Calculated properties

formula	symmetry	theory	result
C10H9ClN2O	P-1	r2SCAN+rVV10	mean Bader effective charge Q_B of C 0.22 e; mean Bader effective charge Q_B of H 0.13 e; mean Bader effective charge Q_B of O -1.28 e; mean Bader effective charge Q_B of N -0.89 e; mean Bader effective charge Q_B of Cl -0.27 e
orthorhombic ScIrAl	#62	r²SCAN	mean Bader effective charge Q_B of Sc 1.62 e; mean Bader effective charge Q_B of Ir -3.39 e; mean Bader effective charge Q_B of Al 1.77 e
trigonal CaPa2S6	#162	r2SCAN+rVV10	mean Bader effective charge Q_B of Ca 1.59 e; mean Bader effective charge Q_B of Pa 2.37 e; mean Bader effective charge Q_B of S -1.06 e
trigonal InSnS3	#162	r2SCAN+rVV10	mean Bader effective charge Q_B of In 1.38 e; mean Bader effective charge Q_B of Sn 1.14 e; mean Bader effective charge Q_B of S -0.84 e
tetragonal Tl2MnSiSe4	#121	r2SCAN+rVV10	mean Bader effective charge Q_B of Tl 0.57 e; mean Bader effective charge Q_B of Mn 1.12 e; mean Bader effective charge Q_B of Si 2.17 e; mean Bader effective charge Q_B of Se -1.11 e
orthorhombic MgPt2Zn	#65	r²SCAN	mean Bader effective charge Q_B of Mg 1.63 e; mean Bader effective charge Q_B of Pt -1.12 e; mean Bader effective charge Q_B of Zn 0.61 e
triclinic MoO3Cl	#1	r2SCAN+rVV10	mean Bader effective charge Q_B of Mo 2.81 e; mean Bader effective charge Q_B of O -0.94 e; mean Bader effective charge Q_B of Cl 0.00 e
CsInThBr6	P-31c	r2SCAN+rVV10	mean Bader effective charge Q_B of Cs 0.87 e; mean Bader effective charge Q_B of In 0.79 e; mean Bader effective charge Q_B of Th 2.45 e; mean Bader effective charge Q_B of Br -0.68 e
RhCu2Au	P4/mmm	r²SCAN	mean Bader effective charge Q_B of Rh -0.22 e; mean Bader effective charge Q_B of Cu 0.29 e; mean Bader effective charge Q_B of Au -0.35 e
trigonal Fr3NaMn2Cl8	#164	r2SCAN+U+rVV10	mean Bader effective charge Q_B of Fr 0.89 e; mean Bader effective charge Q_B of Na 0.88 e; mean Bader effective charge Q_B of Mn 1.40 e; mean Bader effective charge Q_B of Cl -0.79 e
CaLa2GaN	P4/mmm	r2SCAN+rVV10	mean Bader effective charge Q_B of Ca 1.30 e; mean Bader effective charge Q_B of La 1.35 e; mean Bader effective charge Q_B of Ga -2.11 e; mean Bader effective charge Q_B of N -1.89 e
monoclinic Ba2Cu2NpS5	#12	r²SCAN	mean Bader effective charge Q_B of Ba 1.48 e; mean Bader effective charge Q_B of Cu 0.47 e; mean Bader effective charge Q_B of Np 1.96 e; mean Bader effective charge Q_B of S -1.17 e
cubic AgCu3Ni4O12	#204	r2SCAN+U	mean Bader effective charge Q_B of Ag 0.97 e; mean Bader effective charge Q_B of Cu 1.32 e; mean Bader effective charge Q_B of Ni 1.51 e; mean Bader effective charge Q_B of O -0.91 e
triclinic CrHP2O7·7H2O	#2	r2SCAN+U+rVV10	mean Bader effective charge Q_B of Cr 1.99 e; mean Bader effective charge Q_B of H 0.65 e; mean Bader effective charge Q_B of P 3.87 e; mean Bader effective charge Q_B of O -1.39 e
cubic V3Fe	#225	r²SCAN	mean Bader effective charge Q_B of V 0.41 e; mean Bader effective charge Q_B of Fe -1.23 e
monoclinic Ti3V5O16	#8	r2SCAN+U	mean Bader effective charge Q_B of Ti 2.36 e; mean Bader effective charge Q_B of V 2.22 e; mean Bader effective charge Q_B of O -1.14 e
tetragonal NiRhAs	#129	r²SCAN	mean Bader effective charge Q_B of Ni 0.11 e; mean Bader effective charge Q_B of Rh -0.05 e; mean Bader effective charge Q_B of As -0.06 e
orthorhombic YCoGa2	#62	r²SCAN	mean Bader effective charge Q_B of Y 1.60 e; mean Bader effective charge Q_B of Co -0.75 e; mean Bader effective charge Q_B of Ga -0.42 e
monoclinic CaGa7	#12	r²SCAN	mean Bader effective charge Q_B of Ca 1.37 e; mean Bader effective charge Q_B of Ga -0.20 e
orthorhombic KMoO2(PO4)	#70	r²SCAN	mean Bader effective charge Q_B of K 0.91 e; mean Bader effective charge Q_B of Mo 2.84 e; mean Bader effective charge Q_B of P 3.88 e; mean Bader effective charge Q_B of O -1.27 e
triclinic C4H3Br3N2	#2	r2SCAN+rVV10	mean Bader effective charge Q_B of C 0.56 e; mean Bader effective charge Q_B of H 0.08 e; mean Bader effective charge Q_B of N -1.25 e; mean Bader effective charge Q_B of Br 0.01 e
orthorhombic BaH2P2O6·2H2O	#20	r²SCAN	mean Bader effective charge Q_B of Ba 1.73 e; mean Bader effective charge Q_B of H 0.63 e; mean Bader effective charge Q_B of P 3.03 e; mean Bader effective charge Q_B of O -1.45 e
triclinic CsAg2MnCl6	#2	r2SCAN+U+rVV10	mean Bader effective charge Q_B of Cs 0.90 e; mean Bader effective charge Q_B of Ag 0.74 e; mean Bader effective charge Q_B of Mn 1.46 e; mean Bader effective charge Q_B of Cl -0.64 e
monoclinic TiNbO4	#14	r2SCAN+U	mean Bader effective charge Q_B of Ti 2.12 e; mean Bader effective charge Q_B of Nb 2.90 e; mean Bader effective charge Q_B of O -1.26 e
monoclinic KPb2MoF8	#10	r2SCAN+U	mean Bader effective charge Q_B of K 0.89 e; mean Bader effective charge Q_B of Pb 1.62 e; mean Bader effective charge Q_B of Mo 2.18 e; mean Bader effective charge Q_B of F -0.79 e
Sr(HSeO3)2	P-1	r2SCAN+rVV10	mean Bader effective charge Q_B of Sr 1.70 e; mean Bader effective charge Q_B of H 0.63 e; mean Bader effective charge Q_B of Se 2.05 e; mean Bader effective charge Q_B of O -1.18 e
Co4NiRh	P-1	r²SCAN	mean Bader effective charge Q_B of Co 0.13 e; mean Bader effective charge Q_B of Ni -0.05 e; mean Bader effective charge Q_B of Rh -0.46 e
monoclinic RbNaCN2	#13	r²SCAN	mean Bader effective charge Q_B of Rb 0.84 e; mean Bader effective charge Q_B of Na 0.87 e; mean Bader effective charge Q_B of C 1.54 e; mean Bader effective charge Q_B of N -1.62 e
Sr2NiGa3	Pmm2	r²SCAN	mean Bader effective charge Q_B of Sr 1.37 e; mean Bader effective charge Q_B of Ni -0.79 e; mean Bader effective charge Q_B of Ga -0.65 e
Ba3Sb2F	Cmcm	r2SCAN+rVV10	mean Bader effective charge Q_B of Ba 1.34 e; mean Bader effective charge Q_B of Sb -1.57 e; mean Bader effective charge Q_B of F -0.88 e
triclinic Rb4HfO4	#2	r²SCAN	mean Bader effective charge Q_B of Rb 0.82 e; mean Bader effective charge Q_B of Hf 2.42 e; mean Bader effective charge Q_B of O -1.43 e
SrMg6Ga4	P-6m2	r²SCAN	mean Bader effective charge Q_B of Sr 1.32 e; mean Bader effective charge Q_B of Mg 1.42 e; mean Bader effective charge Q_B of Ga -2.45 e